Simulation summary

Q: What does r²SCAN with HSE06 band edges give for a NbSi/a-HfSiO4 gate stack (remark: a learned potential made the glass; doubtful)?
A: The φBp is 4.541 eV.

Q: What does a dielectric-dependent hybrid + spin-orbit coupling give for β-Al1.5In0.5O3/β-Al0.25Ga1.75O3 on β-Al0.25Ga1.75O3(010) (remark: this method failed a lab check: barrier for holes)?
A: The hole barrier from β-Al1.5In0.5O3 into β-Al0.25Ga1.75O3 is -0.255 eV.

Task: estimate the r²SCAN+rVV10 result for monolayer antimonene on Sc(10-10) (remark: the sheet didn't stay whole).
Answer: unrelaxed W_sep 5.776 J/m2, vertical separation dz at the interface 0.689 Å, WF of the contact 3.661 eV and vacuum level change (sheet-covered minus bare surface) 0.982 eV

Q: What does a dielectric-dependent hybrid + spin-orbit coupling give for β-Ga2O3/β-(AlxIn1−x)2O3 (x = 0.75) on β-Al1.5In0.5O3(−201) (remark: this method failed a lab check: barrier for holes)?
A: The hole barrier from β-Ga2O3 into β-Al1.5In0.5O3 is 0.071 eV.

Q: What does r²SCAN give for a PtGe2 contact on AlGaN2(0001)?
A: The specific interface energy γi is 1.37 J/m2.

Task: estimate the r²SCAN+rVV10 with HSE06 band edges result for the SnSb2Te4(0001)/GeS(100) heterojunction.
Answer: hole barrier from SnSb2Te4 into GeS 0.38 eV and electron barrier from GeS into SnSb2Te4 -1.09 eV

Task: estimate the HSE06 + spin-orbit coupling result for Al0.125Ga0.875As0.875P0.125/GaAs on GaAs(110).
Answer: electron barrier from Al0.125Ga0.875As0.875P0.125 into GaAs -0.106 eV, hole barrier from Al0.125Ga0.875As0.875P0.125 into GaAs -0.108 eV, calculated band gap Eg of Al0.125Ga0.875As0.875P0.125 1.518 eV and calculated band gap Eg of GaAs 1.304 eV

Q: What does r²SCAN with HSE06 band edges give for a TaRh3 contact on GaAs(001) (remark: this method failed its lab check)?
A: The φBn is 0.57 eV and the φBp is 0.66 eV.

Task: estimate the r²SCAN+rVV10 result for a CoSi(110)/TiPtSn(110) junction.
Answer: shortest interfacial contact distance 2.38 Å and interfacial dipole energy 0.98 eV

Task: estimate the r²SCAN+rVV10 result for a hexagonal CdSe(10-10)/Mg2Sn(111) junction.
Answer: ideal work of separation 0.69 J/m2, shortest interfacial contact distance 2.56 Å and interfacial dipole energy 1.51 eV

Q: What does r²SCAN+rVV10 with HSE06 band edges give for ErMg(100) on Ag3PO4(100) (remark: this method failed a lab check: a barrier's change between two metals on one substrate; 4f levels left out)?
A: The φBn is 0.22 eV and the φBp is 1.54 eV.

Task: estimate the r²SCAN result for a crystalline MgMo/a-Al2O3 gate stack, interfacial oxygen 2 nm⁻² (remark: a learned potential made the glass; this method failed its lab check).
Answer: EWF 3.514 eV

Task: estimate the r²SCAN+rVV10 result for P63/mmc Ti3SiC2(0001) on I4122 CdAs2(100) (remark: this method failed a lab check: work of separation).
Answer: ideal work of separation 3.49 J/m2

Q: What does a dielectric-dependent hybrid + spin-orbit coupling give for β-AlGaO3/β-(AlxGa1−x)2O3 (x = 0.25) on β-Al0.5Ga1.5O3(−201)?
A: The electron barrier from β-AlGaO3 into β-Al0.5Ga1.5O3 is -0.506 eV, the calculated band gap Eg of β-AlGaO3 is 6.225 eV and the calculated band gap Eg of β-Al0.5Ga1.5O3 is 5.554 eV.

Task: estimate the r²SCAN+rVV10 with HSE06 band edges result for P-3m1 CaMg2Sb2(0001) on P-3m1 Ge2Sb2Te5(0001).
Answer: hole barrier from CaMg2Sb2 into Ge2Sb2Te5 0.32 eV and electron barrier from Ge2Sb2Te5 into CaMg2Sb2 1.16 eV

Q: What does r²SCAN+rVV10 give for a V3Sb(110)/cubic CdSe(110) junction?
A: The shortest interfacial contact distance is 2.40 Å and the interfacial dipole energy is -0.71 eV.